Calculated properties

At the PBEsol level, zinc fluorotitanate (space group Fm-3m, #225) (-1.5% (001) biaxial strain) shows a calculated band gap Eg of 4.28 eV. According to HSE06, CaZnGeH (space group P4/nmm, #129) has a calculated band gap Eg of 0.00 eV. According to HISS, AgCuHgGeSe4 (space group I-4, #82) (+0.5% (100) biaxial strain) has a calculated band gap Eg of 0.92 eV. At the PBEsol level, RaSrSTe (space group R3m) (+3% uniaxial strain along [0001], other dimensions held) shows a calculated band gap Eg of 1.55 eV. According to optPBE-vdW, CsBeBr3 (space group C2/m, #12) has a calculated band gap Eg of 4.80 eV. According to r²SCAN, Zr2N2Te (space group P63/mmc, #194) (P = 10 GPa) has a calculated band gap Eg of 0.00 eV. At the GFN1-xTB (tight binding) level, ordered Ge0.5Si0.5C (space group P-4m2, #115) (P = 10 GPa) shows a calculated band gap Eg of 2.22 eV. At the HSE06 level, ordered KMg0.5Zn0.5As (space group P-4m2, #115) shows a calculated band gap Eg of 1.36 eV. According to RS-DDH+SOC, Zn2AlBiO6 (space group R3, #146) has a calculated band gap Eg of 2.85 eV. In experiments on SiC (4H, P63mc) at ambient pressure, the band gap is 3.3 eV (approximate). At the QSGW level, 4H-carborundum (P = 15 GPa) shows a calculated band gap Eg of 3.53 eV. Experiment gives unstrained WO3 (P21/c) a band gap of 2.7 eV. At the DD-PBE0 level, cubic tungstic oxide (+3.6% (111) biaxial strain) shows a calculated band gap Eg of 1.35 eV. At the PBEsol level, RuCu2Al3 (space group P-3m1, #164) shows a calculated band gap Eg of 0.00 eV. According to rMS-RPBEl, β-trigermanium tetranitride (space group P63/m, #176) (-1% (10-10) biaxial strain) has a calculated band gap Eg of 2.51 eV. At the HLE17 level, Sr2CaO3 (space group P-3m1) (+1% biaxial strain in the (0001) plane, other dimensions held) shows a calculated band gap Eg of 4.32 eV. At the HSEsol level, ordered SnPtS3.5Te0.5 (space group Cm, #8) (under +5.4% shear between [001] and [010]) shows a calculated band gap Eg of 1.04 eV. According to HSE06, LaScIn2O6 (space group R-3, #148) (uniaxial strain ε = -1.6% along [11-20]) has a calculated band gap Eg of 4.41 eV.